Simulation summary

[r2SCAN meta-GGA] FeZn2 [I4/mmm, no. 139], ↑↑↓: N(E) within ~0.4 eV of EF = 0.494 states/eV per atom, spin polarization near the Fermi level = -12.05 %, maximum local spin moment = 2.768 μ_B, energy relative to the FM-initialized state = 276.8 meV per Fe atom